MACE-MPA-0 (machine-learned potential) predicts that a (010) slab of orthorhombic TiMoCo [Ima2] (5.8 Å film) has a surface energy σ of 2.52 J/m². r2SCAN predicts that a (100) slab of orthorhombic Ga4AlP5 [Imm2] (7.8 Å film) has a CBM depth below vacuum of 4.11 eV. r2SCAN predicts that a (100) slab of monoclinic Sc5InN6 [C2/m] (9.6 Å film) has a surface energy σ of 2.86 J/m². PBEsol predicts that Nb substituting for Ta (site 2 of 4) in TiTa2AlC2 [P3m1] (25% Nb) has a density of electronic states g(E) within roughly 0.4 eV on either side of the Fermi level of 0.335 states/eV per atom. HSE06@PBE gives Ga2AlInO6 [Cm] a computed band-gap energy of 4.07 eV. PBEsol predicts that monoclinic HfZrGe2O8 [Pm] has a mass per unit volume of 4.202 g/cm^3, a mean nearest-neighbour distance of 1.831 Å, a cell parameter a of 6.167 Å, a cell parameter along the b axis of 3.841 Å, a lattice constant c of 9.059 Å and a ∠(a, c) of the conventional cell of 90.00 °. LDA gives a nanosheet of 1T-hafnium(IV) selenide [P-3m1] (4 layers) (remark: doubtful: the gap is so narrow that the bands may be inverted) an electron effective mass of 0.31 mₑ. PBE gives Si3C2Sn [Cm] an average volume per atom of 16.2 Å^3/atom. LDA gives Fe substituting for Mn in Ruddlesden-Popper Sr2MnO4 (1 in 4) a cell parameter a of 3.704 Å, a lattice constant c of 12.29 Å, an average of the 6 shortest interatomic distances from the doping site of 1.871 Å and a relative variation of the volume per atom of -0.243 %. PBEsol predicts that Ti substituting for Sc in ScGaN2 [R-3m] (1 in 7) has a cell parameter a of 3.085 Å, a lattice constant c of 14.78 Å, an average of the 6 shortest interatomic distances from the doping site of 2.128 Å and a relative variation of the volume per atom of -1.118 %. PBE predicts that a (10-10) slab of rhombohedral CdMgO2 [R-3m] (3.6 Å film) has an E_vac − E_VBM of 4.81 eV. optB86b-vdW gives the neutral Ru vacancy in B2 TiRu (32-atom cell) a density of electronic states g(E) within roughly 0.4 eV on either side of the Fermi level of 0.394 states/eV per atom. PBEsol gives cubic VNiSi [F-43m] an E_f of -0.35 eV atom⁻¹. PBEsol gives orthorhombic cadmium indium oxide [Imma] a cell parameter a of 6.377 Å, a cell parameter along the b axis of 6.576 Å and a lattice constant c of 9.236 Å. PBE gives O substituting for N (site 3 of 3) in rhombohedral HfZr4N5 [R-3m] (20% O) a density of electronic states g(E) within roughly 0.4 eV on either side of the Fermi level of 0.349 states/eV per atom. SevenNet-l3i5 (machine-learned potential) gives cubic Ag3Pt [Pm-3m] an average volume per atom of 17.3 Å^3/atom.